* Ca2Pt3CuGa4 (P-4m2): DFT (r2SCAN) per-atom electron population of the occupied Ga(4p) states 2.4, band center ε_4p − EF of occupied Ga states -3.37 eV
* LaRh2Cu4 (I4/mmm): DFT (r2SCAN) per-atom electron population of the occupied La(5d) states 2.6, band center ε_5d − EF of occupied La states -2.95 eV, per-atom electron population of the occupied La(4f) states 0.2, band center ε_4f − EF of occupied La states -2.47 eV, per-atom electron population of the occupied Rh(4d) states 8.4, band center ε_4d − EF of occupied Rh states -2.51 eV
* BaCu8As4 (I4/m): DFT (r2SCAN) per-atom electron population of the occupied Ba(5p) states 6.0, band center ε_5p − EF of occupied Ba states -14.08 eV, per-atom electron population of the occupied Cu(3d) states 9.7, band center ε_3d − EF of occupied Cu states -3.12 eV, per-atom electron population of the occupied As(4s) states 1.7, band center ε_4s − EF of occupied As states -11.53 eV
* Ag9GaS6 (P1): DFT (r2SCAN) per-atom electron population of the occupied Ag(4d) states 9.8, VBM-referenced center of mass of the occupied Ag 4d partial DOS -3.62 eV, per-atom electron population of the occupied Ga(4s) states 0.9, VBM-referenced center of mass of the occupied Ga 4s partial DOS -8.18 eV, per-atom electron population of the occupied Ga(4p) states 1.8, per-atom electron population of the occupied S(3p) states 4.9
* Hg3SnSe2F6 (P-3m1): r2SCAN+rVV10 per-atom electron population of the occupied Hg(5d) states 9.9, VBM-referenced center of mass of the occupied Hg 5d partial DOS -4.96 eV, per-atom electron population of the occupied Sn(5s) states 0.5, VBM-referenced center of mass of the occupied Sn 5s partial DOS -5.94 eV, per-atom electron population of the occupied Sn(5p) states 0.7, VBM-referenced center of mass of the occupied Sn 5p partial DOS -3.37 eV
* Ag2TeSe (Cm): r2SCAN+rVV10 per-atom electron population of the occupied Ag(4d) states 9.9, band center ε_4d − EF of occupied Ag states -4.48 eV, per-atom electron population of the occupied Te(5s) states 1.8, band center ε_5s − EF of occupied Te states -11.85 eV, per-atom electron population of the occupied Te(5p) states 4.3, band center ε_5p − EF of occupied Te states -3.51 eV
* Y8MnIn3 (P63mc): DFT (r2SCAN) per-atom electron population of the occupied Y(4d) states 2.0, band center ε_4d − EF of occupied Y states -1.42 eV, per-atom electron population of the occupied Mn(3d) states 5.4, band center ε_3d − EF of occupied Mn states -3.33 eV, per-atom electron population of the occupied In(5s) states 1.2, band center ε_5s − EF of occupied In states -5.81 eV
* PbEuF7 (P21): DFT (r2SCAN) per-atom electron population of the occupied Pb(6s) states 0.8, VBM-referenced center of mass of the occupied Pb 6s partial DOS -7.19 eV, per-atom electron population of the occupied Pb(6p) states 0.6, VBM-referenced center of mass of the occupied Pb 6p partial DOS -4.05 eV, per-atom electron population of the occupied Eu(5d) states 0.9, VBM-referenced center of mass of the occupied Eu 5d partial DOS -3.11 eV